Computed values

1. Ru2Al3 (space group I4/mmm), Bi substituting for Ru, 1 in 10: PBEsol energy of substitution 4.03 eV
2. Ag₂ThBa₂Se₅ (space group #12), lanthanum-for-barium substitution, on 1 of 6 sublattice sites: rev-vdW-DF2 (remark: doubtful: it includes the strain energy of another functional's geometry) energy of substitution 0.54 eV
3. zircon-type VScO₄, niobium-for-vanadium substitution, on 1 of 6 sublattice sites: HSE06 (remark: doubtful: it includes the strain energy of another functional's geometry) energy of substitution -0.13 eV
4. Sn₃O₄ (space group #14), bromine-for-oxygen substitution (site 1 of 2), on 1 of 16 sublattice sites: rVV10 energy of substitution 3.60 eV